Compound  System  Theory  Remark  E_2 + E_2 − E_N (adsorbed clusters, N the total number of atoms) [eV]
a 4-atom Ru cluster on monolayer MoS2  lowest form found, unreacted with the surface  HSE06+D3(BJ)//r²SCAN+rVV10  the same calculation in r2SCAN+rVV10 missed its lab check; rests on an intact structure that is metastable against reacting with the surface  1.92